compound, case, functional, remark, result
the reaction CH3C(CH2)CH3* + O* → CH3C(CH2)CH2* + OH* on W(110), -, RPBE//rev-vdW-DF2, not checked against measurements, "reaction energy relative to isolated adsorbed species, without coadsorbate interactions 0.51 eV"
(CH3)2NNH2(a) → N(CH3)2(a) + NH2(a) on nitrogen-precovered rhodium (111) at 6.0 N nm⁻², slab cell with a surface area of 1.01 nm², RPBE//rev-vdW-DF2, not checked against measurements; the layer has a lower arrangement that the search missed, "reaction energy relative to isolated adsorbed species, without coadsorbate interactions -0.24 eV"
CH3C(CH2)NC(CH3)NCCH2(ads) → CH2C(CH2)NC(CH3)NCCH2(ads) + H(ads) on Ni-terminated δ-Ni2Si(100) (axes b < a < c), -, r2SCAN+rVV10//rev-vdW-DF2, not checked against measurements, "reaction energy relative to isolated adsorbed species, without coadsorbate interactions 0.26 eV"
bare Mo(110), "reaction IiPr → C9H15N2* + H* (by C-H scission; IiPr = 1,3-diisopropylimidazol-2-ylidene), 1.12 nm² cell", optB88-vdW//r2SCAN+rVV10, not checked against measurements, "reaction energy from the separated reactants to the adsorbed products, with the surface annealed -3.69 eV"
Al(CH3CH(CH2)CH3)3(ad) + CoCl2(ad) → Al(CH3CH(CH2)CH3)3Cl(ad) + CoCl(ad) on CoAl(110) (Al/Co-terminated), -, optB88-vdW//rev-vdW-DF2, this method puts whole depositions too far uphill; the program warned about an electronic state, "reaction energy relative to isolated adsorbed species, without coadsorbate interactions -0.19 eV"
reaction Al(acac)(CH3)* → Al(CH3)* + acac* on Co(0001), acac: acetylacetonate, RPBE//rev-vdW-DF2, this method puts whole depositions too far uphill, "reaction energy relative to isolated adsorbed species, without coadsorbate interactions 0.65 eV"
decomposition of chemisorbed or physisorbed CH2CNHCH to surface-bound CH2CNHC and H on Co/Si-terminated CoSi(100), -, RPBE//rev-vdW-DF2, not checked against measurements, "reaction energy relative to isolated adsorbed species, without coadsorbate interactions 0.81 eV"
the reaction Cu(cyclo[CH2CH2CHCHCH2CHCHCH])* → Cu* + cyclo[CH2CH2CHCHCH2CHCHCH]* on Cu(111), -, r2SCAN+rVV10//rev-vdW-DF2, this method puts whole depositions too far uphill, "reaction energy relative to isolated adsorbed species, without coadsorbate interactions 0.41 eV"
the reaction AlH2(CH3)* → AlH(CH3)* + H* on Al-terminated γ-TiAl(110), -, rev-vdW-DF2, this method puts whole depositions too far uphill, "reaction energy relative to isolated adsorbed species, without coadsorbate interactions -0.42 eV"
amorphous SiO2 with 4.1 OH per nm², "reaction O-H* + Ru(EtCp)2 → O-Ru(EtCp)* + EtCpH (Ru(EtCp)2 = bis(ethylcyclopentadienyl)ruthenium) at a full inhibitor layer of CF3COOH (bound by CF3COOH + OH* → C2O2F3* + H2O; 3.4 per nm²), less one molecule per cell,, 1.45 nm² cell", rev-vdW-DF2//r2SCAN+rVV10, not checked against measurements; one patch of a glass that a learned potential made; the slab has a lower form, "reaction energy to the adsorbed products, relative to the separated reactants 1.19 eV"
the reaction Cu(Cp)* + H* → Cu* + CpH* on Al-terminated θ-CuAl2(001), -, rev-vdW-DF2, this method puts whole depositions too far uphill; the surface itself rearranges, "reaction energy relative to isolated adsorbed species, without coadsorbate interactions -0.35 eV"
"Si(100)-(2×1), with one H on each dimer atom", "reaction PH2(tBu) → PH(tBu)* + H* (opening one of the surface's Si-Si bonds; PH2(tBu) = (tert-butyl)phosphine), 1.18 nm² cell", rev-vdW-DF2//r2SCAN+rVV10, not checked against measurements, "reaction energy to the adsorbed products, relative to the separated reactants -0.50 eV"
a-HfO2 (6.7 OH/nm²), "reaction O-H* + Ru(EtCp)2 → O-Ru(EtCp)* + EtCpH (Ru(EtCp)2 = bis(ethylcyclopentadienyl)ruthenium) at a full inhibitor layer of bis(dimethylamino)dimethylsilane (bound by SiMe2(NMe2)2 + H* → SiC4H12N* + C2H7N; 1.7 per nm²), in-plane cell area 1.19 nm²", HSE06-D3(BJ)//r2SCAN+rVV10, "not checked against measurements; a surface atom is drawn up, over an unknown barrier; one patch of a glass that a learned potential made", "reaction energy to the adsorbed products, relative to the separated reactants 2.63 eV"
reaction Zn(Me-amd)(C2H5)* → Zn(Me-amd)* + C2H5* on Ir(111), "Me-amd: N,N'-dimethylacetamidinate", r2SCAN+rVV10//rev-vdW-DF2, this method puts whole depositions too far uphill, "reaction energy relative to isolated adsorbed species, without coadsorbate interactions -0.45 eV"
surface reaction Ta(CH3)3Cl2(ads) + AlI3(ads) → Ta(CH3)3Cl(ads) + AlClI3(ads) on Al-terminated Al3Ta(110), -, rev-vdW-DF2, "this method puts whole depositions too far uphill; an adsorbed state has a lower form, perhaps behind a barrier; a bond is so stretched that an adsorbate may be little more than its pieces", "reaction energy relative to isolated adsorbed species, without coadsorbate interactions -1.24 eV"
elementary step CH3N(CH)CH3* + * → N(CH3)2* + CH* on Al-terminated Al3Ti(110), -, rev-vdW-DF2, not checked against measurements, "reaction energy relative to isolated adsorbed species, without coadsorbate interactions -0.86 eV"